crystal & symmetry & case & functional & remark & result \\
\hline
ordered GeS$_{0.2}$Se$_{0.6}$Te$_{0.2}$ & No. 160 & at 6 GPa & DFT-LDA & without LO-TO splitting & highest-frequency Γ mode without LO–TO splitting 256 cm⁻¹ \\
YTiPO & P4/nmm & - & hybrid DFT (HSE06) & - & electronic density of states near the Fermi level (within about 0.2 eV) 0.324 states/eV per atom \\
HfBa$_{2}$Se$_{4}$ & No. 139 & - & DFT (r2SCAN) & doubtful & CBM effective mass 0.24 m_e \\
ordered LiMg$_{0.5}$Hg$_{0.5}$F$_{3}$ & No. 146 & - & rev-vdW-DF2 & - & atomic volume 11.6 Å^3/atom \\
In$_{2}$CuPd & No. 123 & - & DFT (r2SCAN) & - & electronic density of states near the Fermi level (within about 0.2 eV) 0.263 states/eV per atom; mean Fermi speed 10.23 10⁵ m/s; direction-averaged Drude plasma frequency 7.098 eV; ab-plane unscreened plasma frequency 7.152 eV; intraband plasma frequency ω$_{p}$ (E ∥ c) 6.989 eV; directionally averaged resistivity–mean free path product 11.44 10⁻¹⁶ Ω m² \\
Ga$_{2}$Zn$_{2}$AlBa & No. 164 & - & DFT (PBEsol) & - & E$_{form}$ -0.24 eV atom⁻¹ \\
ZnRh$_{2}$B$_{2}$ & No. 139 & - & DFT (r2SCAN) & - & ρ$_{ph}$(300 K) in the ab plane 8.519 micro-ohm cm; phonon contribution to the c-axis resistivity at 300 K 43.79 micro-ohm cm; e-ph coupling constant 0.172; electron mean free path at 300 K 20.15 nm \\
ZrFeRhGa & F-43m & at 9 GPa & SCAN & - & computed smallest valence-to-conduction band gap at the same k-point 0.338 eV \\
ordered Sb$_{1.5}$P$_{0.5}$As$_{2}$Ga & No. 44 & - & DFT (r2SCAN) & - & theoretical density 5.092 g/cm^3; mean nearest-neighbor separation 2.570 Å; cell parameter a 3.969 Å; cell length b 3.999 Å; c 34.33 Å; avg. NN distance at the Sb site (4 neighbors) 2.774 Å \\
B$_{2}$NP & No. 122 & uniaxial strain ∥ [100]: +1% & M06-SX & - & computed bandgap 3.29 eV \\
NbInF$_{6}$ & No. 225 & - & hybrid DFT (HSE06) & - & computed smallest valence-to-conduction band gap at the same k-point 4.228 eV \\
PtSn$_{3}$S$_{6}$Se$_{2}$ & No. 156 & uniaxial strain ∥ [11-20]: -1.2% & r²SCAN+D3(BJ) & - & ⟨ε$_{⊥}$⟩ 0.355 % \\